Computed values

Compound; Space group; Method; Remark; E_form [eV per atom]
FrK2Au3Bi2; R-3m, rhombohedral; PET-MAD-S 1.6 (machine-learned potential); -; -0.44
ordered ScSe0.5S0.5; P6_3/mmc, hexagonal; SCAN+rVV10; doubtful: it includes the strain energy of another functional's geometry; -2.04
Au5BiS4; P-1; PBEsol; -; -0.04
Na3Ca3Sb2Bi; P-62m, hexagonal; LDA; doubtful: it includes the strain energy of another functional's geometry; -0.82
LiSbF6; R-3, rhombohedral; PBEsol; -; -2.53
CoAuIn; P3m1; PBEsol; -; 0.13
SrPt2GaAl; I-4m2; TM; doubtful: it includes the strain energy of another functional's geometry; -0.78
W3SeS4Te; Cm, monoclinic; PET-OMat-S+D3(BJ) (machine-learned potential); -; -0.73
Pb2SnSTeSe; Cm, monoclinic; PBEsol; -; -0.44
PdGa3Sn; P2_1/m, monoclinic; r²SCAN; -; -0.18
ZrTi2AgN; P4/mmm; PET-MAD-S 1.6 (machine-learned potential); -; -0.83
wurtz-stannite AgCd2GaSe4; Pmn21; r²SCAN; -; -0.64